First-principles data

According to DFT (r2SCAN), monoclinic AcIO₅ in C2/c has a conduction-band effective mass along the bc-plane normal of 0.39 m0, an electron effective mass along [010] of 0.64 m0 and an effective mass of electrons along the crystallographic c axis of 0.87 m0.
According to r²SCAN+U, monoclinic Cd₂CeMnO₆ in P2₁/c has an electron effective mass along [010] of 7.9 m0, an electron effective mass along the a axis of 10 m0 and an out-of-plane (⊥ ab) electron effective mass m* of 29 m0.
At the DFT (r2SCAN) level, tetragonal Ge₂O₈PaTb in I4̄m2 shows an effective mass of electrons along the crystallographic c axis of 15 m0.
At the r²SCAN+rVV10 level, C2H5IN6PbS in P21/c shows an effective electron mass at 23° to the [101] direction of 2.0 m0, an electron effective mass along [010] of 2.4 m0 and an effective electron mass at 7° to the [101̄] direction of 5.3 m0.
At the DFT (r2SCAN) level, KCu3S2 in C2/m shows an electron effective mass me* at 9° from the (001) normal of 0.28 m0, an electron effective mass along [010] of 0.33 m0 and an electron effective mass at 9° from the a axis of 0.36 m0.
According to r²SCAN+U, orthorhombic F₁₁Mo₂Y in Ibam has an electron effective mass along [010] of 1.8 m0, an electron effective mass along the a axis of 2.8 m0 and an effective mass of electrons along the crystallographic c axis of 15 m0.
According to r²SCAN+U, triclinic AgFeO₇V₂ in P1̄ has an electron effective mass at 11° from the a axis of 2.9 m0, an electron effective mass me* at 10° from the (001) normal of 4.0 m0 and an effective mass of electrons at an angle of 15° to the crystallographic b axis of 17 m0.
According to r²SCAN+rVV10, RbH2SeI in Pmma has an effective mass of electrons along the crystallographic c axis of 0.36 m0, an electron effective mass along the a axis of 0.42 m0 and an electron effective mass along [010] of 0.46 m0.
At the r²SCAN+U level, triclinic Fe₃MnO₂₄P₆Sb₂ in P1 shows an effective electron mass at 3° to the [101] direction of 3.1 m0 and a [101̄]-direction electron mass of 4.0 m0.
At the DFT (r2SCAN) level, NaAlF5 in C2/c shows an electron effective mass at 11° from the a axis of 5.5 m0, an electron effective mass along [010] of 11 m0 and an electron effective mass me* at 11° from the (001) normal of 27 m0.
At the r²SCAN+rVV10 level, tetragonal K₄Se₄Si in P4₂/nmc shows a mn* parallel to the (001) plane of 0.34 m0 and an effective mass of electrons along the crystallographic c axis of 0.46 m0.
At the r²SCAN+rVV10 level, orthorhombic FeRb₂Te₂ in Ibam shows an effective mass of electrons along the crystallographic c axis of 4.5 m0.
According to DFT (r2SCAN), monoclinic HfO₆PuSr₂ in C2/m has a conduction-band effective mass along the bc-plane normal of 2.9 m0, an electron effective mass along [010] of 14 m0 and an effective mass of electrons along the crystallographic c axis of 15 m0.
When CuI (F-43m) is measured, the electron mass is 0.3 m_e (from emission band temperature shift, exciton-electron collision emission). When CuI (cubic (Td)) is measured, the electron mass is 0.3 m_e (single crystal). According to r²SCAN+rVV10, beta-CuI in P3̄m1 has a mn* parallel to the (001) plane of 0.31 m0 and an effective mass of electrons along the crystallographic c axis of 0.18 m0.
According to DFT (r2SCAN), KLiPbF4 in P21/m has an electron effective mass along [010] of 0.66 m0, an electron effective mass along the a axis of 0.82 m0 and an out-of-plane (⊥ ab) electron effective mass m* of 36 m0.
According to r²SCAN+rVV10, monoclinic (NH₄)₂SO₃·H₂O in P2₁/c has a me* at 2° from the (100) plane normal of 0.82 m0, an electron effective mass at 2° from the c axis of 1.1 m0 and an electron effective mass along [010] of 2.5 m0.
According to r²SCAN+U, monoclinic Ca₂HfMnO₆ in P2₁/c has an electron effective mass along the a axis of 0.59 m0, an electron effective mass along [010] of 0.63 m0 and an out-of-plane (⊥ ab) electron effective mass m* of 3.2 m0.
At the r²SCAN+rVV10 level, C10H12AgF4N2NbO3 in Cmme shows an effective mass of electrons along the crystallographic c axis of 0.59 m0 and an electron effective mass along [010] of 9.7 m0.
According to r²SCAN+U+rVV10, FeTeCl7 in P1 has an effective mass of electrons at an angle of 9° to the crystallographic b axis of 22 m0 and an effective electron mass at 20° to the [101̄] direction of 40 m0.
According to r²SCAN+rVV10, CaNpCl6 in C2/m has a [101]-direction electron mass of 4.0 m0 and a [101̄]-direction electron mass of 39 m0.
According to r²SCAN+U, tetragonal MnO₆TaW in P4₂nm has a mn* parallel to the (001) plane of 2.0 m0 and an effective mass of electrons along the crystallographic c axis of 12 m0.
At the r²SCAN+U+rVV10 level, monoclinic Cl₆CoRbY in C2 shows an electron effective mass along [010] of 30 m0.
According to r²SCAN+rVV10, monoclinic Cl₆PbRu in C2/m has an electron effective mass at 19° from the c axis of 6.0 m0 and an electron effective mass along [010] of 33 m0.
At the r²SCAN+rVV10 level, CsIn3Br8 in P-3m1 shows a mn* parallel to the (001) plane of 0.32 m0 and an effective mass of electrons along the crystallographic c axis of 1.6 m0.